{"formula": "a shorted capacitor of tetragonal (P4mm) PbZr0.5Ti0.5O3 (001) between Ir-ended IrAl(001) electrodes", "case": "16 cation planes thick, ending in (Zr,Ti)O2 below and PbO above, ordered alloy, CsCl-type IrAl strained to fit the film, abrupt single-domain model, polarized toward the top interface, planes counted from the interface that the polarization points away from", "xc": "r²SCAN+rVV10", "remark": "not checked against measurements; the electrode is strained by up to 5.7%", "mean cation Bader charge in cation plane 13 [e]": 2.45, "mean cation Bader charge in cation plane 14 [e]": 1.40, "mean cation Bader charge in cation plane 15 [e]": 2.46, "mean cation Bader charge in cation plane 16 [e]": 1.04}